Computed values

Crystal; Space group; Method; Result
Ag1 C4 N3; Ima2, No. 46; r²SCAN+D4; "minimum optical phonon frequency at q = 0 39 cm⁻¹; highest zone-centre vibrational frequency including the LO shift 2303 cm⁻¹"
Co1 Ir2 La1 Si2; Cmmm, No. 65; DFT (PBE); "density ρ 10.98 g/cc; E_hull (compound itself excluded from the hull) 21 meV atom⁻¹; E_coh per atom 6.36 eV per atom; electronic density of states at the Fermi level N(EF) 0.38 per eV per atom"